{"formula": "wurtzite gallium nitride", "sg": "No. 186", "case": "pair made of a Mn atom occupying a Ga lattice site and a Mg atom occupying a Ga lattice site, charge -1, spin 2, about Cs symmetry, nucleus: Ga with 4 N at 1.92 to 1.96 Å, 3.21 Å from the atom with the most spin, mean of 2 alike", "xc": "HSE06", "remark": "the isotropic part lacks core polarization", "principal value of A(⁶⁹Ga) closest to zero [MHz]": 9.26, "intermediate-magnitude principal value of the ⁶⁹Ga hyperfine tensor [MHz]": 10.1, "principal value of A(⁶⁹Ga) with the greatest magnitude [MHz]": 11.9}
{"formula": "zinc-blende GaP", "sg": "F-43m", "case": "Ti on Ga's site, charge -1, spin 1, about Td symmetry, nucleus: Ga with 4 P at 2.35 to 2.36 Å, 7.72 Å from the atom with the most spin, mean of 12 alike", "xc": "HSE06", "remark": "the isotropic part lacks core polarization", "principal value of A(⁶⁹Ga) closest to zero [MHz]": 1.70, "intermediate-magnitude principal value of the ⁶⁹Ga hyperfine tensor [MHz]": 1.72, "principal value of A(⁶⁹Ga) with the greatest magnitude [MHz]": 1.91}